Computed values

Q: What does a model fitted to full electron-phonon transport (PBEsol, on bands fitted to HSE06's) give for chalcopyrite As2MgSn?
A: The optimized power factor S²σ for electron doping (directional mean, model calibrated on full matrix elements) is 17 μW/(cm K²).

Task: estimate the r2SCAN+U, from the elastic constants result for FeO24P6V3 (space group R3).
Answer: longitudinal sound velocity vl (polycrystalline average) 6.36 km s⁻¹, transverse elastic wave velocity vt of the polycrystalline material 3.83 km s⁻¹ and Debye temperature (TD) derived from the elastic tensor 538 K